First-principles data

Q: What does MS2 give for Ni₃O₄ [Cmmm] (+3% (001) biaxial strain)?
A: The density of states within about 0.2 eV of the Fermi level is 0.772 states/eV per atom.

Task: estimate the rev-vdW-DF2 result for Ti2SSe3 [Pm].
Answer: density of states within about 0.2 eV of the Fermi level 0.279 states/eV per atom

Task: estimate the MS-PBEl result for BaCeMn₂O₆ [P4/mmm].
Answer: density of states within about 0.2 eV of the Fermi level 0.542 states/eV per atom, spin polarisation near the Fermi level 99.95 % and largest spin moment on one atom 3.403 μB

Task: estimate the HSE06 result for Pt2Mo-type VNi2 [Immm] (+2.4% biaxial strain in the (001) plane).
Answer: density of states within about 0.2 eV of the Fermi level 0.650 states/eV per atom, mean Fermi velocity 4.723 10⁵ m/s, energy relative to the unstrained cell 15.98 meV/atom and mean in-plane stress, positive in tension 9.318 GPa

Q: What does TM give for Ti₃VMoN₅ [R3m]?
A: The density of states within about 0.2 eV of the Fermi level is 0.503 states/eV per atom.

Q: What does N12 give for Ti2ScN [R-3m] (on the lattice of Ti2GaN)?
A: The density of states within about 0.2 eV of the Fermi level is 0.920 states/eV per atom and the mean Fermi velocity is 2.493 10⁵ m/s.

Q: What does HISS give for Heusler TiCu₂Al?
A: The density of states within about 0.2 eV of the Fermi level is 0.318 states/eV per atom, the mean Fermi velocity is 6.746 10⁵ m/s, the shear modulus (Hill average) is 69.80 GPa, the Young's modulus (Hill average) is 180.8 GPa, the elastic constant C11 is 193.0 GPa and the elastic constant C12 is 123.8 GPa.

Q: What does r2SCAN give for BaMg₂La [Fm3̄m]?
A: The density of states within about 0.2 eV of the Fermi level is 0.999 states/eV per atom, the mean Fermi velocity is 3.417 10⁵ m/s, the shear modulus (Hill average) is 14.32 GPa, the Young's modulus (Hill average) is 35.88 GPa, the elastic constant C11 is 31.79 GPa and the elastic constant C12 is 20.37 GPa.

Q: What does optB86b-vdW give for TaRuCu4 [F-43m]?
A: The density of states within about 0.2 eV of the Fermi level is 0.651 states/eV per atom.

Task: estimate the WC result for Fe₆AlSn [P4/mmm].
Answer: density of states within about 0.2 eV of the Fermi level 0.837 states/eV per atom, spin polarisation near the Fermi level -36.17 %, largest spin moment on one atom 2.538 μB, magnetocrystalline anisotropy (positive for an easy axis) -0.023 meV/atom, magnetocrystalline anisotropy per volume (positive for an easy axis) -0.304 MJ/m³ and orbital moment of the most magnetic element 0.067 μB

Q: What does WC give for ZrCuGe₂ [P4/nmm]?
A: The density of states within about 0.2 eV of the Fermi level is 0.420 states/eV per atom.

Q: What does PBEsol give for Pt₂Sn₃ [P2₁/m] (+1.5% (010) biaxial strain)?
A: The density of states within about 0.2 eV of the Fermi level is 0.337 states/eV per atom and the mean in-plane stress, positive in tension is 1.631 GPa.

Task: estimate the rMS-RPBEl result for PtAuSb₂ [P3̄m1] (fixed PtAuBi₂ cell).
Answer: density of states within about 0.2 eV of the Fermi level 0.481 states/eV per atom and mean Fermi velocity 6.127 10⁵ m/s

Task: estimate the TASK result for rhombohedral Bi [R3̄m] (+2% biaxial strain parallel to (101̄0), zero out-of-plane strain).
Answer: density of states within about 0.2 eV of the Fermi level 0.041 states/eV per atom

Q: What does WC give for HfFe₅ [F4̄3m] (+2% biaxial strain parallel to (001), zero out-of-plane strain)?
A: The density of states within about 0.2 eV of the Fermi level is 0.854 states/eV per atom, the spin polarisation near the Fermi level is -25.31 % and the largest spin moment on one atom is 2.786 μB.

Q: What does r2SCAN give for Sc₆MnAs₂ [P6̄2m]?
A: The density of states within about 0.2 eV of the Fermi level is 0.662 states/eV per atom.

Q: What does TM give for CuTlTe₂ [I4̄2d]?
A: The density of states within about 0.2 eV of the Fermi level is 0.101 states/eV per atom.

Task: estimate the SCAN result for Mg₂RuCu [P4/mmm] (+2% (110) biaxial strain).
Answer: density of states within about 0.2 eV of the Fermi level 0.455 states/eV per atom and mean Fermi velocity 4.598 10⁵ m/s

Task: estimate the PBEsol result for AgSn [Cmmm] (remark: doubtful).
Answer: density of states within about 0.2 eV of the Fermi level 0.419 states/eV per atom

Q: What does TASK give for MnFe₅PtCo [Amm2] (at 2.5 gigapascals)?
A: The density of states within about 0.2 eV of the Fermi level is 0.459 states/eV per atom, the spin polarisation near the Fermi level is -47.91 % and the largest spin moment on one atom is 3.558 μB.

Q: What does WC give for MoCo₄Al₅ [P4/mmm] (+1.2% (001) biaxial strain)?
A: The density of states within about 0.2 eV of the Fermi level is 0.673 states/eV per atom.

Task: estimate the LDA result for CsTmS₂ [P6₃/mmc].
Answer: density of states within about 0.2 eV of the Fermi level 3.256 states/eV per atom, spin polarisation near the Fermi level -94.78 % and largest spin moment on one atom 1.630 μB

Task: estimate the LDA result for ScAuSn₅ [P4/mmm] (fixed ScAuIn₅ cell) (remark: doubtful).
Answer: density of states within about 0.2 eV of the Fermi level 0.666 states/eV per atom

Task: estimate the PBEsol result for Nb₄Ru₂CoCu [Amm2].
Answer: density of states within about 0.2 eV of the Fermi level 0.769 states/eV per atom

Task: estimate the r2SCAN result for CrB₂ [R3̄m] (-2.4% (101̄0) biaxial strain).
Answer: density of states within about 0.2 eV of the Fermi level 0.356 states/eV per atom, energy relative to the unstrained cell 22.17 meV/atom and mean in-plane stress, positive in tension -19.72 GPa

Q: What does HSEsol give for WMoIr₂Ni₄ [Amm2]?
A: The density of states within about 0.2 eV of the Fermi level is 0.491 states/eV per atom.

Task: estimate the LDA result for Cr₂Os [Fd3̄m].
Answer: density of states within about 0.2 eV of the Fermi level 0.758 states/eV per atom

Task: estimate the r2SCAN+rVV10 result for Au₄BSi [C2/m].
Answer: density of states within about 0.2 eV of the Fermi level 0.263 states/eV per atom

Task: estimate the WC result for Y₃PtZn₂ [P3̄m1].
Answer: density of states within about 0.2 eV of the Fermi level 0.598 states/eV per atom

Task: estimate the PBEsol result for La6InGa [P-6m2] (at 1 GPa).
Answer: density of states within about 0.2 eV of the Fermi level 1.202 states/eV per atom

Task: estimate the r2SCAN result for TiNi4S4 [I-42m].
Answer: density of states within about 0.2 eV of the Fermi level 0.804 states/eV per atom, shear modulus (Hill average) 38.10 GPa, Young's modulus (Hill average) 103.0 GPa, elastic constant C11 160.2 GPa, elastic constant C12 88.75 GPa and elastic constant C13 96.26 GPa

Task: estimate the PBEsol result for WCo₅ [Cmmm].
Answer: density of states within about 0.2 eV of the Fermi level 1.178 states/eV per atom, spin polarisation near the Fermi level -32.66 % and largest spin moment on one atom 1.256 μB